initially unpassivated ZrN(100) with chlorine adsorbed to an areal density of 2.4 atoms/nm², 0.84 nm² cell by RPBE//r²SCAN+rVV10 => Φ 4.38 eV, modification-induced work function change, ΔΦ 2.26 eV
ditantalum silicide (Ta$_2$Si) (I4/mcm), freestanding NW (wire axis ∥ [110], D = 0.65 nm), 18 atoms per repeat, as Ta12Si6 by DFT (r2SCAN) (remark: this method missed its lab check on elements' work functions; magnetic here, unlike the bulk, perhaps spuriously; counted from a Fermi level inside its gap) => work function Φ 3.79 eV
nickel (Ni) (Fm$\bar{3}$m), unsupported (110) film with a thickness of 0.49 nm, made, 4 atomic layers by RPBE on rescaled PBEsol geometries (remark: this method missed its lab check on elements' work functions) => work function Φ 4.23 eV
niobium arsenide (NbAs) (I4$_1$md), unsupported (112) film with a thickness of 1.13 nm, made, 10 atomic layers, unlike faces with the top one Nb-terminated, with 3.2 F atoms/nm² adsorbed in an ordered layer on the top face by DFT (r2SCAN) (remark: this method missed its lab check on elements' work functions; magnetic here, unlike the bulk, perhaps spuriously) => electron work function W, mean of the top and bottom sides 4.46 eV
Al$_3$Hf (I4/mmm), freestanding NW (wire axis ∥ [100], D = 1.15 nm), D022 structure, 24 atoms per repeat, as Al18Hf6 by PBEsol on rescaled r²SCAN geometries (remark: this method missed its lab check on elements' work functions; partly reconstructed from the ideal cut) => work function Φ 3.92 eV
hafnium disilicide (HfSi$_2$) (Cmcm), unsupported (010) film with a thickness of 3.89 nm, made, 26 atomic layers, both faces Si-terminated and cut 2.10 Å above the next Hf layer by PBEsol on rescaled r²SCAN geometries (remark: this method missed its lab check on elements' work functions) => work function Φ 5.27 eV
Pt$_2$Al$_3$ (P$\bar{3}$m1), unsupported (01$\bar{1}$2) film with a thickness of 0.42 nm, made, 6 atomic layers by PBEsol on rescaled r²SCAN geometries (remark: this method missed its lab check on elements' work functions) => work function Φ 4.67 eV
gold (100) surface, bare before adsorption, with 17.8 × 10¹⁴ F atoms/cm² adsorbed, 1.34 nm² cell by r²SCAN+rVV10 (remark: a rebuilt layer, which a real surface needn't reach; this method missed its lab check on level shifts) => Φ 7.93 eV, modification-induced work function change, ΔΦ 2.80 eV
atomic N adlayer on Si/Ti-terminated Ti$_5$Si$_3$(0001), 1.44 nm² cell by rev-vdW-DF2 (remark: the surface itself rearranges; a forced packing, past saturation; the program warned about an electronic state) => WF at 20.1 per nm² 6.34 eV, q$_{Bader}$ per adsorbate (average, 20.1 nm⁻²) -1.79 e
adlayer of MoCp on Si-terminated Mo5Si3(110), 1.01 nm² cell by rev-vdW-DF2 => WF at 4.0 per nm² 3.52 eV, q$_{Bader}$ per adsorbate (average, 4.0 nm⁻²) 0.11 e
copper (Cu) (Fm$\bar{3}$m), unsupported (100) film with a thickness of 1.07 nm, made, 6 atomic layers, with 7.8 Cl atoms/nm² adsorbed in an ordered layer on the top face by RPBE on rescaled r²SCAN geometries (remark: this method missed its lab check on elements' work functions) => electron work function W, mean of the top and bottom sides 4.81 eV
initially bare Ir(100), after adsorbing 0.9 F per nm², 1.18 nm² cell by r²SCAN+rVV10 (remark: this method missed its lab check on level shifts) => Φ 5.83 eV, modification-induced work function change, ΔΦ 0.09 eV